DFT results

When a neutral C interstitial in HfRh2Zn (P4/mmm) (32-atom cell) is calculated with EV93, the density of states within about 0.4 eV of the Fermi level is 0.282 states/eV per atom.

We ran DFT-PBEsol on the neutral zirconium vacancy (VZr) (site 3 of 4) in Ga4Zr8CN3 (P-3m1) (48-atom cell) and found that its density of states within about 0.4 eV of the Fermi level is 0.365 states/eV per atom.

When Ni5Co4Fe3 (P-4m2) is calculated with BEEF-vdW, the density of states within about 0.4 eV of the Fermi level is 0.834 states/eV per atom, the spin polarisation near the Fermi level is -52.14 % and the largest spin moment on one atom is 2.705 μB.

We ran SOGGA on Al2Pt3 (P63/mmc) and found that its density of states within about 0.4 eV of the Fermi level is 0.221 states/eV per atom.